Simulation summary

When gaseous Te(SH) (name: (sulfanyl)tellurium) is calculated with binary-encounter-Bethe (BEB) theory on Hartree-Fock orbitals with an ωB97M-V threshold (remark: not checked against measurements), the total electron ionization cross section at 70 eV is 9.20 Å², the total electron ionization cross section at 100 eV is 8.38 Å², the total electron ionization cross section at 200 eV is 6.05 Å², the total electron ionization cross section at 500 eV is 3.30 Å² and the total electron ionization cross section at 1000 eV is 1.94 Å².

We ran scalar-relativistic ωB97M-V on an isolated system of one neutral mercury atom and one neutral lead atom (lowest electronic state found, relative to the separate atoms) (remark: not checked against measurements; lacks spin-orbit coupling, which matters here) and found that its potential energy of interaction with the atoms 2 Å apart is 5.614 eV, its potential energy of interaction with the atoms 2.2 Å apart is 2.018 eV, its potential energy of interaction with the atoms 2.4 Å apart is 0.485 eV, its potential energy of interaction with the atoms 2.6 Å apart is -0.127 eV and its potential energy of interaction with the atoms 2.8 Å apart is -0.330 eV.

We ran ωB97M-V//PBE0-D3(BJ) on the gas-phase reaction Al(CH2CHCH2)(CH3)2 → Al(CH2CHCH2)(CH3) + CH3 (remark: not checked against measurements) and found that its molar enthalpy of reaction at 298 K is 344.1 kJ mol⁻¹.

When lutetium-doped wurtzite AlN (25% of cation sites) (stress-free, one quasi-random Al36Lu12N48 cell, uniform polarization reversal through the layered hexagonal structure) is calculated with r²SCAN+rVV10, the mean anion displacement between the two polarization states, relative to the cations is 1.119 Å and the anion effective charge Z_eff averaged over its displacement is -3.00 e.

When the gas-phase reaction TeH(OtBu) → TeH + OtBu is calculated with ωB97M-V//PBE0-D3(BJ) (remark: not checked against measurements; spin-orbit coupling is treated only roughly), the enthalpy of bond dissociation at 298 K is 200.1 kJ mol⁻¹, the Gibbs free energy of reaction at 298 K and 1 bar is 155 kJ mol⁻¹, the Gibbs free energy of reaction at 500 K and 1 bar is 125 kJ mol⁻¹ and the Gibbs free energy of reaction at 700 K and 1 bar is 94 kJ mol⁻¹.

When Ag at the coincidence interface of Mo(110) with Al-terminated α-Al2O3(0001) (one solute atom per 0.77 nm², matched at 11:4 surface cells, rotated by 7.1°, Al2O3 strained by 2.4% and -3.9%) is calculated with DFT-r2SCAN (remark: not checked against measurements; an idealized interface, with no sites tried inside the Al2O3; the cell's two interfaces act on each other across the thin layer), the free-surface segregation energy in molybdenum, solute on the Mo fracture surface, referenced to a bulk substitutional site (negative if bound) is -2.75 eV.

We ran r²SCAN+rVV10 on the reaction C5H13O3Si* + H2O → C5H14O3Si + OH* at a full inhibitor layer of trimethoxy(propyl)silane (bound by Si(nPr)(OMe)3 + H* → SiC5H13O2* + CH4O; 2.5 per nm²) on a-HfO2 (6.7 OH/nm²) (1.19 nm² cell) (remark: one patch of a glass that a learned potential made) and found that its ZPE correction to the transition-state energy, relative to the separated reactants is 0.03 eV.

When polar orthorhombic (Pca21) ZrO2 with Gd on 3.12% of the cation sites, Sc on 3.12% of the cation sites and compensating vacancies on 1.56% of the O sites (stress-free, one quasi-random Zr30GdScO63 cell, single domain, axis 1 the long one and 3 along the polarization as counted from fluorite) is calculated with DFT-HSE06 (remark: not checked against measurements), the stress-form piezoelectric constant (e33) is -1.21 C/m², the stress-form piezoelectric constant (e31) is -1.69 C/m², the stress-form piezoelectric constant (e32) is -1.55 C/m², the stress-form piezoelectric constant (e15) is -0.27 C/m² and the stress-form piezoelectric constant (e24) is 0.65 C/m².

When the reaction MoO2Cl2 → MoO2Cl* + Cl* on OH-terminated wz-CoO(0001), 5.7 bridge-bonded OH per nm², a model for cobalt's native oxide (1.40 nm² cell) is calculated with optB88-vdW//r²SCAN+rVV10 (remark: r2SCAN+rVV10 missed its lab check on barriers; includes a rearrangement of the surface; other bonds change too; this method nearly closes the oxide's gap), the E_TS − E_IS, with the adsorbed state as initial state (IS) is 0.57 eV.

We ran scalar-relativistic PBE0 on an isolated system of one neutral beryllium atom and one neutral tin atom (lowest electronic state found, relative to the separate atoms) (remark: not checked against measurements) and found that its potential energy of interaction with the atoms 1.5 Å apart is 6.220 eV, its potential energy of interaction with the atoms 1.6 Å apart is 3.751 eV, its potential energy of interaction with the atoms 1.8 Å apart is 0.725 eV, its potential energy of interaction with the atoms 2 Å apart is -0.684 eV and its potential energy of interaction with the atoms 2.2 Å apart is -1.208 eV.

When Al(acac)(CH3)2 on the Rh(211) surface (acac: acetylacetonate) is calculated with RPBE//rev-vdW-DF2 (remark: the same calculation in rev-vdW-DF2 missed its lab check; some starts fell apart, so it may be short-lived), the ΔE_ads (negative for stable adsorption) is 0.19 eV and the formation energy relative to Al(s), CH4(g), H2O(g) and H2(g) is 5.99 eV.

When an In atom (bonded to 5 O at 2.03 to 2.25 Å) in amorphous In-Ga-Zn-O (In:Ga:Zn = 4:2:3) (defect-free, quenched sample 6) is calculated with LAK on r²SCAN geometries (remark: such values missed their lab check, which had only other elements; a learned potential made the glass), the ¹¹⁵In quadrupolar coupling constant C_Q is -216 MHz.

We ran PBEsol ΔSCF on r²SCAN+rVV10 geometries on an F atom (bonded to C; one of 6 alike) of intact adsorbed hexafluoroacetylacetone (enol) on bare NiSi(010), in the setting Pnma, whose b is the shortest axis (coverage 0.89 per nm²) (remark: not checked against measurements; the thin slab distorts; the surface is metastable, as it has a lower form) and found that its core-level F 1s binding-energy shift (relative to F bonded to C in gaseous Hhfac, 1.35 Å from its heavy neighbour, after adding the adsorbate-free surface's work function) is -1.90 eV.

We ran scalar-relativistic CCSD(T) on an isolated system of one neutral ruthenium atom and one neutral lutetium atom (lowest electronic state found, relative to the separate atoms) (remark: not checked against measurements) and found that its potential energy of interaction with the atoms 1.4 Å apart is 23.61 eV and its potential energy of interaction with the atoms 2 Å apart is -3.288 eV.

We ran r²SCAN+rVV10 on a top Ni atom (originally bonded to 5 O) carrying 1 hfac (the surface has 1 H on its O atoms) on clean NiO(100) slab (1.38 nm² cell) and found that its Bader charge of the Ni atom is 1.29 e, its summed ligand Bader charge is -0.86 e, its Ni atom outward displacement is 0.08 Å, its minimum Ni-surface bond length is 2.03 Å and its number of remaining Ni–surface bonds is 5.

We ran r²SCAN + Boltzmann transport with a constant mean free path on orthorhombic PtSn4 in Ccce, #68 (r2SCAN structure, axes c < a < b) (remark: not checked against measurements) and found that its three-axis average of the transverse orbital MR at a field-mean free path product of 100 T nm is 5.3 %, its three-axis average of the transverse orbital MR at a field-mean free path product of 1000 T nm is 140 %, its orbital Δρ_∥/ρ_0 averaged over three axes at Bℓ = 100 T·nm is 1.7 % and its orbital Δρ_∥/ρ_0 averaged over three axes at Bℓ = 1000 T·nm is 21 %.